r2SCAN+D3(BJ) predicts that Nb2WMoS8 (P3m1) (+1% biaxial strain in the (0001) plane) (remark: doubtful) has an electronic DOS in a window of about ±0.4 eV centered on the Fermi energy of 0.345 states/eV per atom. DFT (r2SCAN) gives WTaSe4 (No. 164) (at the lattice parameters of WTaS4) an electronic DOS in a window of about ±0.4 eV centered on the Fermi energy of 0.347 states/eV per atom.